crystal & space group & system & method & result \\
\hline
cubic Mg₃La & Fm3̄m & (311)-oriented surface & PBE & surface energy σ 0.9 J/m² \\
hexagonal Mo₃BaP₃ & P6₃/m & (101̄0)-oriented surface & PBE & surface energy σ 0.3 J/m² \\
rhombohedral In₄Ir₄Sc & R3̄m & - & r²SCAN & V/N 18 A^3/atom \\
rhombohedral ThLa₃N₄ & R3̄m & (011̄8)-oriented surface & PBE & vacuum work function 1.6 eV \\
orthorhombic CoGdGe & Pnma & (010)-oriented surface & PET-MAD & MLIP transition-state energy for NH₃ dissociation on MLIP-relaxed structures -0.55 eV; MLIP molecular adsorption energy of NH₃ (MLIP-relaxed structures) -1.25 eV; NH₃ dissociation final-state energy E_FS (adjacent fragments, ML potential energies and geometries) -1.74 eV \\
BAs containing 10^19.2 Be atoms/cm³, grown at 900 °C and anion richness 0.8 (0 = anion-poor, 1 = anion-rich) & - & - & VASP (PBEsol with hybrid band edges) & log10 p (cm^-3) 19.20; E_A − E_V 0.0474 eV; solid solubility as log10(atoms/cm³) 19.22; dopant supersaturation -0.0101 eV \\
F|Ge2|Br at +3% strain with 12.5×10¹² electrons per cm² & - & - & r²SCAN & band gap change due to the Stark effect -12 meV \\
Lu2Te3 & Fddd & interstitial H & r2SCAN+rVV10, against HSE06's band edges & donor depth below E_c 0.64 eV; acceptor level of interstitial hydrogen above the valence-band maximum 0.47 eV; ionisation energy of the defect's deepest level with respect to the closer band edge 0.47 eV \\